{"formula": "Ti3Nb2N4", "sg": "P-3m1", "xc": "r²SCAN", "formation energy per atom [eV per atom]": -1.60}
{"formula": "Pm3S4", "sg": "I-43d", "xc": "r2SCAN+rVV10", "formation energy per atom [eV per atom]": -2.39}
{"formula": "Mg2Al7O", "sg": "R-3m", "xc": "r²SCAN", "formation energy per atom [eV per atom]": -0.50}
{"formula": "TlCuZrS3", "sg": "Cmcm", "xc": "r²SCAN", "formation energy per atom [eV per atom]": -1.19}
{"formula": "vulcanite CuTe", "sg": "Pmmn", "xc": "optB86b-vdW", "formation energy per atom [eV per atom]": -0.04, "measured": "formation enthalpy -6 kcal/mol (298 K)"}
{"formula": "Hf5CuSb3", "sg": "P6_3/mcm", "xc": "r²SCAN", "formation energy per atom [eV per atom]": -0.55}
{"formula": "MgB2Se4", "sg": "I-4", "xc": "r2SCAN+rVV10", "formation energy per atom [eV per atom]": -0.51}
{"formula": "BaHo2PdO5", "sg": "Pnma", "xc": "r²SCAN", "formation energy per atom [eV per atom]": -2.98}
{"formula": "CoPd2Ag", "sg": "P-6m2", "xc": "r²SCAN", "formation energy per atom [eV per atom]": 0.04}
{"formula": "LiTcO2", "sg": "R-3m", "xc": "SCAN", "formation energy per atom [eV per atom]": -1.74}
{"formula": "Tl2BaSnTe4", "sg": "P-421c", "xc": "r2SCAN+rVV10", "formation energy per atom [eV per atom]": -0.77}
{"formula": "Sc2TiB4N", "sg": "R-3m", "xc": "GGA-PBEsol", "formation energy per atom [eV per atom]": -1.25}
{"formula": "ZnGeF6", "sg": "R-3", "xc": "r²SCAN", "formation energy per atom [eV per atom]": -2.65}
{"formula": "SnGe2O6", "sg": "P4_2/mnm", "xc": "HSE", "formation energy per atom [eV per atom]": -1.66}
{"formula": "(SF3)(BF4)", "sg": "Cmc21", "xc": "r2SCAN+rVV10", "formation energy per atom [eV per atom]": -2.37, "measured": "(SF3)(BF4) (phase not stated): formation enthalpy -2025 kJ/mol (298 K)"}
{"formula": "Hf2ZrO3", "sg": "P-62m", "xc": "r²SCAN", "formation energy per atom [eV per atom]": -2.84}
{"formula": "NaSi2As3", "sg": "Cc", "xc": "r²SCAN", "formation energy per atom [eV per atom]": -0.15}
{"formula": "CsMg6Al5Te14", "sg": "P1", "xc": "r2SCANh", "formation energy per atom [eV per atom]": -0.91}
{"formula": "YNi2CuZn2", "sg": "Cmmm", "xc": "GGA-PBEsol", "formation energy per atom [eV per atom]": -0.37}
{"formula": "AgMg2GaSe4", "sg": "I-42m", "xc": "r2SCAN+rVV10", "formation energy per atom [eV per atom]": -0.98}
{"formula": "tantalum oxide phosphate", "sg": "P4/n", "xc": "r2SCAN+rVV10", "formation energy per atom [eV per atom]": -2.83}
{"formula": "Hf3V4O16", "sg": "P-1", "case": "spin polarization neglected", "xc": "r2SCAN+U", "formation energy per atom [eV per atom]": -2.90}
{"formula": "GeOS", "sg": "I212121", "xc": "r²SCAN", "formation energy per atom [eV per atom]": -1.01}
{"formula": "AgZn2GaSe4", "sg": "I-4", "xc": "r²SCAN", "formation energy per atom [eV per atom]": -0.67}